Computed values

1. Ag1 In1 Te2 (I-42d, #122): HSE06 hybrid DFT calculated least direct gap 1.00 eV [lab value: smallest direct gap 1.12 eV (300 K, absorption)]